We ran GGA-PBEsol on CdMg2O4Zn (P4/mmm, no. 123) and found that its volume is 10.6 Å³/atom.
We ran SevenNet-l3i5 (machine-learned potential) on Co2IrPt (I-4m2, no. 119) and found that its volume is 13.0 Å³/atom.
When SnSiO4 (Cmmm) is calculated with WC, the volume is 10.2 Å³/atom.
When NbSb2Ta5 (P-4m2, no. 115) is calculated with r²SCAN, the volume is 18.4 Å³/atom.